1. Li2TaNbO6 (space group R3), neutral Li-on-Nb antisite, 40-atom cell, from the pure elements: PBE defect formation energy 12.0 eV
2. trigonal Mg$_2$Zn$_2$S$_3$Se (space group P3m1), neutral Se vacancy defect, 32-atom host supercell, chemical potentials taken from the elemental phases: PBE (remark: doubtful: it includes the strain energy of another functional's geometry) defect formation energy 3.0 eV
3. τ-Ti$_3$Co$_{20}$B$_6$, neutral interstitial Ti, 29-atom host supercell, chemical potentials taken from the elemental phases: MACE-MPA-0 (machine-learned potential) defect formation energy 0.9 eV
4. rutile titanium dioxide (space group P4$_2$/mnm), neutral Ti vacancy defect, 48-atom cell, O-rich growth conditions: r²SCAN defect formation energy 6.1 eV
5. tetragonal PbGe$_3$ (space group P$\bar{4}$m2), neutral Pb vacancy defect, 32-atom cell, Ge-rich growth conditions: PBE+rVV10L (remark: doubtful: it includes the strain energy of another functional's geometry) defect formation energy 1.7 eV
6. K3TaNb2O9 (space group P4mm), neutral O vacancy (site 3 of 6), 30-atom cell, from the pure elements: PBEsol (remark: doubtful: it includes the strain energy of another functional's geometry) defect formation energy 5.9 eV
7. rhombohedral GeSb$_2$Se$_4$ (space group R3m), neutral Se antisite on the Sb site (site 1 of 2), 28-atom host supercell, chemical potentials taken from the elemental phases: PET-MAD-S 1.6 (machine-learned potential) (remark: doubtful: it includes the strain energy of another functional's geometry) defect formation energy 1.2 eV
8. monoclinic ordered In$_{0.5}$Ga$_{1.5}$O$_3$ (space group Cm), neutral O vacancy defect (site 1 of 6), 30-atom host supercell, chemical potentials taken from the elemental phases: TPSS (remark: doubtful: it includes the strain energy of another functional's geometry) defect formation energy 4.1 eV
9. ScGaN2 (space group Pmmn), neutral N-on-Ga antisite, 32-atom cell, from the pure elements: r²SCAN (remark: doubtful: it includes the strain energy of another functional's geometry) defect formation energy 5.4 eV
10. rhombohedral B4C (space group R-3m), neutral C vacancy (2-fold site), 30-atom cell, C-rich: r²SCAN (remark: doubtful: it includes the strain energy of another functional's geometry) defect formation energy 0.3 eV
11. cubic Ta$_2$NbIr (space group Fm$\bar{3}$m), neutral Ir antisite on the Nb site, 32-atom host supercell, chemical potentials taken from the elemental phases: r²SCAN defect formation energy 0.4 eV
12. trigonal ordered In$_{0.5}$Ga$_{0.5}$As (space group P3m1), neutral As antisite on the In site, 36-atom host supercell, chemical potentials taken from the elemental phases: PBE+D4 (remark: doubtful: it includes the strain energy of another functional's geometry) defect formation energy 1.4 eV